Relaxed structures from a DFT study of SiHCl2 adsorbed on Si-terminated tetragonal MoSi2(112) precovered with 8.1 Cl per nm²

They can include metastable forms and reference structures, such as a clean host or a free molecule. Learned potentials proposed many of the starting structures, and made any amorphous part.

A slab (Cl12HMo24Si61), relaxed in rev-vdW-DF2 with the first 48 atoms held:
98
Lattice="12.8556 0 0 -3.222 9.6417 0 0 0 25" pbc="T T F"
Si 3.178 3.18 6
Si 9.606 3.18 6
Si -0.039 6.394 6
Si 6.389 6.394 6
Si 3.172 9.608 6
Si 9.6 9.608 6
Si 5.609 2.397 6.673
Si 12.036 2.397 6.673
Si 2.392 5.611 6.673
Si 8.82 5.611 6.673
Si -0.825 8.825 6.673
Si 5.603 8.825 6.673
Mo 1.581 1.583 7.321
Mo 8.009 1.583 7.321
Mo 4.793 4.797 7.321
Mo 11.22 4.797 7.321
Mo 1.576 8.011 7.321
Mo 8.004 8.011 7.321
Si 3.982 0.769 7.968
Si 10.41 0.769 7.968
Si 0.765 3.983 7.968
Si 7.193 3.983 7.968
Si 3.977 7.197 7.968
Si 10.404 7.197 7.968
Si 3.196 3.199 8.641
Si 9.624 3.199 8.641
Si -0.02 6.413 8.641
Si 6.407 6.413 8.641
Si 3.191 9.627 8.641
Si 9.619 9.627 8.641
Mo 5.597 2.385 9.289
Mo 12.024 2.385 9.289
Mo 2.38 5.599 9.289
Mo 8.808 5.599 9.289
Mo -0.836 8.813 9.289
Mo 5.591 8.813 9.289
Si 1.57 1.571 9.937
Si 7.997 1.571 9.937
Si 4.781 4.785 9.937
Si 11.209 4.785 9.937
Si 1.564 7.999 9.937
Si 7.992 7.999 9.937
Si 4 0.787 10.609
Si 10.428 0.787 10.609
Si 0.784 4.001 10.609
Si 7.212 4.001 10.609
Si 3.995 7.215 10.609
Si 10.423 7.215 10.609
Mo 3.186 3.19 11.227
Mo 9.622 3.188 11.219
Mo 6.381 6.405 11.229
Mo -0.022 6.404 11.284
Mo 3.182 9.605 11.255
Mo 9.626 9.628 11.258
Si 5.588 2.38 11.905
Si 12.031 2.415 11.852
Si 2.327 5.671 11.881
Si -0.821 8.832 11.883
Si 5.578 8.821 11.9
Si 8.839 5.596 11.97
Si 4.979 4.744 12.545
Si 1.599 1.63 12.578
Si 11.208 4.778 12.732
Si 7.998 8.024 12.731
Si 1.635 8.071 12.736
Si 8 1.539 12.759
Mo 10.425 0.791 13.115
Mo 3.99 0.818 13.17
Mo 0.805 3.948 13.205
Mo 7.276 3.995 13.167
Mo 4.047 7.224 13.211
Mo 10.422 7.258 13.154
Si 9.659 3.156 13.788
Si 6.464 6.425 13.79
Si -0.135 6.683 13.798
Si 9.581 9.627 13.818
Si 3.155 4.776 13.919
Si 3.085 9.445 14.237
Si 5.873 2.29 14.467
Si 12.049 2.345 14.451
Si 2.799 2.563 14.536
Si 5.727 8.859 14.52
Si -0.924 9.024 14.525
Si 8.05 4.78 15.399
Cl 0.37 5.328 15.385
Cl 9.603 6.417 15.397
Cl 3.531 6.154 15.541
Cl 2.464 8.96 16.231
Cl 12.044 2.338 16.523
Cl 5.715 2.511 16.526
Cl 2.452 2.582 16.582
Cl -1.022 8.743 16.592
Cl 9.118 3.56 16.723
Cl 6.747 5.626 16.815
Si 5.887 8.778 16.937
Cl 7.924 8.756 17.295
H 5.234 7.603 17.555
Cl 8.362 0.736 17.982

A slab (Cl12HMo24Si61), relaxed in rev-vdW-DF2 with the first 48 atoms held:
98
Lattice="12.8556 0 0 -3.222 9.6417 0 0 0 25" pbc="T T F"
Si 3.178 3.18 6
Si 9.606 3.18 6
Si -0.039 6.394 6
Si 6.389 6.394 6
Si 3.172 9.608 6
Si 9.6 9.608 6
Si 5.609 2.397 6.673
Si 12.036 2.397 6.673
Si 2.392 5.611 6.673
Si 8.82 5.611 6.673
Si -0.825 8.825 6.673
Si 5.603 8.825 6.673
Mo 1.581 1.583 7.321
Mo 8.009 1.583 7.321
Mo 4.793 4.797 7.321
Mo 11.22 4.797 7.321
Mo 1.576 8.011 7.321
Mo 8.004 8.011 7.321
Si 3.982 0.769 7.968
Si 10.41 0.769 7.968
Si 0.765 3.983 7.968
Si 7.193 3.983 7.968
Si 3.977 7.197 7.968
Si 10.404 7.197 7.968
Si 3.196 3.199 8.641
Si 9.624 3.199 8.641
Si -0.02 6.413 8.641
Si 6.407 6.413 8.641
Si 3.191 9.627 8.641
Si 9.619 9.627 8.641
Mo 5.597 2.385 9.289
Mo 12.024 2.385 9.289
Mo 2.38 5.599 9.289
Mo 8.808 5.599 9.289
Mo -0.836 8.813 9.289
Mo 5.591 8.813 9.289
Si 1.57 1.571 9.937
Si 7.997 1.571 9.937
Si 4.781 4.785 9.937
Si 11.209 4.785 9.937
Si 1.564 7.999 9.937
Si 7.992 7.999 9.937
Si 4 0.787 10.609
Si 10.428 0.787 10.609
Si 0.784 4.001 10.609
Si 7.212 4.001 10.609
Si 3.995 7.215 10.609
Si 10.423 7.215 10.609
Mo 9.626 3.2 11.212
Mo 3.17 3.18 11.278
Mo -0.025 6.412 11.262
Mo 6.4 6.407 11.265
Mo 3.196 9.626 11.275
Mo 9.618 9.607 11.266
Si 5.626 2.384 11.873
Si 12.03 2.411 11.887
Si 8.812 5.584 11.88
Si 5.596 8.824 11.917
Si -0.9 8.879 11.884
Si 2.397 5.559 11.954
Si 11.234 4.817 12.438
Si 1.734 8.042 12.499
Si 4.806 4.797 12.621
Si 8.028 8.035 12.64
Si 8.065 1.615 12.659
Si 1.587 1.598 12.77
Mo 10.436 0.812 13.094
Mo 7.238 4.005 13.109
Mo 4.043 0.749 13.176
Mo 4.021 7.224 13.235
Mo 0.692 4.076 13.269
Mo 10.441 7.124 13.264
Si 12.728 0.283 13.841
Si 3.602 3.089 13.816
Si 6.457 6.348 13.922
Si 3.277 9.606 13.915
Si -0.121 7.982 13.981
Si 9.362 2.917 14.35
Si 1.708 6.359 14.364
Si 5.951 2.287 14.534
Si 11.807 2.586 14.505
Si 8.906 5.412 14.469
Si 6.066 8.69 14.525
Si -0.867 5.572 14.639
Cl 2.139 3.483 15.353
Cl 4.778 6.032 15.436
Cl 9.884 8.467 15.406
Cl 0.133 9.56 15.526
Cl 8.808 2.415 16.332
Cl 1.95 6.623 16.44
Cl -0.675 2.152 16.536
Cl 5.408 2.532 16.549
Cl 8.528 5.683 16.5
Cl -1.081 5.519 16.695
Si 5.861 8.811 16.958
Cl 3.895 9.325 17.359
H 10.013 0.211 17.458
Cl 6.234 7.196 18.196

A slab (Cl10Mo24Si60), relaxed in rev-vdW-DF2 with the first 48 atoms held:
94
Lattice="12.8556 0 0 -3.222 9.6417 0 0 0 25" pbc="T T F"
Si 3.178 3.18 6
Si 9.606 3.18 6
Si -0.039 6.394 6
Si 6.389 6.394 6
Si 3.172 9.608 6
Si 9.6 9.608 6
Si 5.609 2.397 6.673
Si 12.036 2.397 6.673
Si 2.392 5.611 6.673
Si 8.82 5.611 6.673
Si -0.825 8.825 6.673
Si 5.603 8.825 6.673
Mo 1.581 1.583 7.321
Mo 8.009 1.583 7.321
Mo 4.793 4.797 7.321
Mo 11.22 4.797 7.321
Mo 1.576 8.011 7.321
Mo 8.004 8.011 7.321
Si 3.982 0.769 7.968
Si 10.41 0.769 7.968
Si 0.765 3.983 7.968
Si 7.193 3.983 7.968
Si 3.977 7.197 7.968
Si 10.404 7.197 7.968
Si 3.196 3.199 8.641
Si 9.624 3.199 8.641
Si -0.02 6.413 8.641
Si 6.407 6.413 8.641
Si 3.191 9.627 8.641
Si 9.619 9.627 8.641
Mo 5.597 2.385 9.289
Mo 12.024 2.385 9.289
Mo 2.38 5.599 9.289
Mo 8.808 5.599 9.289
Mo -0.836 8.813 9.289
Mo 5.591 8.813 9.289
Si 1.57 1.571 9.937
Si 7.997 1.571 9.937
Si 4.781 4.785 9.937
Si 11.209 4.785 9.937
Si 1.564 7.999 9.937
Si 7.992 7.999 9.937
Si 4 0.787 10.609
Si 10.428 0.787 10.609
Si 0.784 4.001 10.609
Si 7.212 4.001 10.609
Si 3.995 7.215 10.609
Si 10.423 7.215 10.609
Mo 3.184 3.196 11.239
Mo 9.619 3.186 11.226
Mo 6.381 6.401 11.239
Mo -0.026 6.4 11.272
Mo 3.189 9.612 11.252
Mo 9.63 9.623 11.254
Si 5.589 2.407 11.903
Si 12.036 2.42 11.854
Si 2.33 5.659 11.875
Si -0.816 8.824 11.877
Si 5.601 8.825 11.857
Si 8.84 5.585 11.984
Si 1.606 1.627 12.606
Si 4.95 4.747 12.59
Si 8.041 1.567 12.746
Si 11.204 4.772 12.736
Si 8.014 8.01 12.703
Si 1.585 8.024 12.766
Mo 10.444 0.781 13.1
Mo 4.005 0.811 13.16
Mo 0.804 3.949 13.227
Mo 7.267 3.991 13.195
Mo 4.035 7.256 13.196
Mo 10.428 7.253 13.17
Si 9.691 3.153 13.814
Si 6.465 6.381 13.796
Si -0.137 6.593 13.824
Si 3.212 9.574 13.797
Si 9.617 9.61 13.804
Si 3.106 4.903 13.996
Si 5.909 8.72 14.442
Si 5.932 2.222 14.515
Si -0.751 2.266 14.463
Si 2.873 2.636 14.514
Si -0.82 8.961 14.503
Cl 9.553 6.421 15.444
Si 8.017 4.737 15.455
Cl 0.269 5.235 15.455
Cl 3.363 6.421 15.572
Cl 12.062 2.14 16.541
Cl 5.75 8.929 16.505
Cl 5.894 1.983 16.588
Cl 2.557 2.629 16.575
Cl -0.791 8.727 16.578
Cl 9.054 3.478 16.786
Cl 6.659 5.598 16.814
